At the ωB97M-V//r2SCAN+rVV10 level, the reaction Mg* + WCl6(g) → [1 W in Mg's place, with 4 Cl adsorbed]* + MgCl2(g) at a top Mg atom (originally bonded to 5 O) on bare MgO(100) (1.41 nm² cell) (remark: not checked against measurements) shows a calculated reaction energy of the conversion reaction of -2.57 eV. According to HSE06-D3(BJ)//r2SCAN+rVV10, the reaction Zn* + SiF4(g) → [1 Si in Zn's place, with 2 F adsorbed]* + ZnF2(g) at a top Zn atom (originally bonded to 3 O) on clean (10-10)-oriented slab of wurtzite ZnO (cell area 1.34 nm²) (remark: not checked against measurements) has a calculated reaction energy of the conversion reaction of 0.56 eV. According to HSE06-D3(BJ)//r2SCAN+rVV10, the reaction Sn* + 2 AlCl3(g) → [2 Al in Sn's place, with 2 Cl adsorbed]* + SnCl4(g) at a top Sn atom (originally bonded to 5 O) on SnO2 (rutile, P4₂/mnm, clean (110) surface) (cell area 1.29 nm²) (remark: not checked against measurements; sensitive to the slab's thickness; the new atom lies far from the old one's site) has a calculated reaction energy of the conversion reaction of -4.79 eV. According to RPBE//r2SCAN+rVV10, the reaction Y* + WF6(g) → [1 W in Y's place, with 3 F adsorbed]* + YF3(g) at a top Y atom (originally bonded to 5 O) on clean (111) surface of bixbyite Y2O3 (cell area 1.94 nm²) (remark: not checked against measurements) has a calculated reaction energy of the conversion reaction of -4.77 eV. According to HSE06-D3(BJ)//r2SCAN+rVV10, the reaction In* + SiF4(g) → [1 Si in In's place, with 1 F adsorbed]* + InF3(g) at a top In atom (originally bonded to 5 O) on clean (111) surface of bixbyite In2O3 (cell area 1.78 nm²) (remark: not checked against measurements) has a calculated reaction energy of the conversion reaction of 2.76 eV. According to RPBE//r2SCAN+rVV10, the reaction Hf* + 2 B(CH3)3(g) → [2 B in Hf's place, with 2 CH3 adsorbed]* + Hf(CH3)4(g) at a top Hf atom (originally bonded to 6 O) on clean (-111)-oriented slab of monoclinic HfO2 (cell area 1.31 nm²) (remark: not checked against measurements) has a calculated reaction energy of the conversion reaction of 3.49 eV. At the r2SCAN+rVV10 level, the reaction Ga* + TiCl4(g) → [1 Ti in Ga's place, with 1 Cl adsorbed]* + GaCl3(g) at a top Ga atom (originally bonded to 3 O) on clean β-Ga2O3(010) (cell area 1.37 nm²) (remark: not checked against measurements; the surface is metastable, as it has a lower form) shows a calculated reaction energy of the conversion reaction of -2.03 eV. At the HSE06-D3(BJ)//r2SCAN+rVV10 level, the reaction Zr* + 2 BCl3(g) → [2 B in Zr's place, with 2 Cl adsorbed]* + ZrCl4(g) at a top Zr atom (originally bonded to 6 O) on clean (-111)-oriented slab of monoclinic ZrO2 (cell area 1.33 nm²) (remark: not checked against measurements) shows a calculated reaction energy of the conversion reaction of -4.89 eV.